Simulation summary

Compound; Symmetry; System; Method; Calculated smallest direct gap [eV]
K2CeAg2S4; #12; -4.5% [001] uniaxial strain; TPSS; 0.522